First-principles data

| crystal | symmetry | case | expt. | functional | remark | highest phonon wavenumber at q = 0 (without LO–TO splitting) [cm-1] |
|---|---|---|---|---|---|---|
| MgZrIrGa | F-43m | - | - | r2SCAN meta-GGA | without LO-TO splitting | 313 |
| beta-GaS | P63/mmc | uniaxial strain ∥ [11-20]: +1% | unstrained GaS (β, P63/mmc): highest zone-centre phonon = 360.6 cm⁻¹ (single crystal, 298 K, A1g, highest Raman-active mode, Raman scattering) | rVV10 | without LO-TO splitting | 341 |
| Mn2RuC6P6 | P-31m | - | - | DFT (PBEsol) | not the ground state; without LO-TO splitting | 1240 |
| Ru4Cu3NiP4 | P-43m | at the lattice parameters of Ru4NiPd3P4 | - | DFT (PBEsol) | without LO-TO splitting | 388 |
| TiTaSi2 | P2/m | - | - | PET-MAD-S 1.6 (machine-learned potential) | without LO-TO splitting | 393 |
| LiPbSb | F-43m | - | - | DFT-LDA | without LO-TO splitting | 191 |
| LaNiO4 | P-1 | uniaxial strain ∥ [001]: -1% | - | DFT (PBEsol) | without LO-TO splitting | 896 |
| NiV | Pm-3m | - | - | HSE06 hybrid DFT | without LO-TO splitting | 286 |
| In2SnS | R-3m | - | - | PET-MAD-S 1.6 (machine-learned potential) | without LO-TO splitting | 124 |
| BSe | P-3m1 | - | - | r2SCAN+rVV10 | without LO-TO splitting | 1041 |
| Ag2ScGaSe2Te2 | C2 | - | - | PET-MAD-S 1.6 (machine-learned potential) | without LO-TO splitting | 276 |
| MgTiF6 | C2/m | - | - | r2SCAN meta-GGA | without LO-TO splitting | 672 |
| ordered CdBeS1.5Se0.5 | Amm2 | under an applied pressure of 10 GPa | - | DFT (PBEsol) | without LO-TO splitting | 615 |
| beta1-Cu3Al | Fm-3m | (111) biaxial strain, ε = -1% | - | HSE06 hybrid DFT | without LO-TO splitting | 294 |
| Ti4W | R-3m | - | - | DFT (PBEsol) | without LO-TO splitting | 242 |
| CoTe5 | P2/m | under an applied pressure of 2 GPa | - | DFT-LDA | without LO-TO splitting | 246 |
| NbPt | P2/m | - | - | DFT (PBEsol) | without LO-TO splitting | 238 |
| ordered GeS0.6Te0.4 | C2/m | - | - | DFT (PBEsol) | without LO-TO splitting | 206 |
| KInC2O6 | R-3 | (0001) biaxial strain, ε = +1.6% | - | r2SCAN+D3(BJ)-ATM | without LO-TO splitting | 1410 |
| La2PdCu | P4/mmm | - | - | HSE06 hybrid DFT | without LO-TO splitting | 117 |
| Cu8Ag | I4/mmm | - | - | r2SCAN meta-GGA | without LO-TO splitting | 230 |
| ordered Hg0.2Zn0.8S0.8Te0.2 | R3m | - | - | PET-MAD-S 1.6 (machine-learned potential) | without LO-TO splitting | 334 |
| Cd5MgSSe5 | R3 | - | - | r2SCAN meta-GGA | without LO-TO splitting | 282 |
| ZrSnC2 | P3m1 | - | - | PET-OMAD-S (machine-learned potential) | without LO-TO splitting | 624 |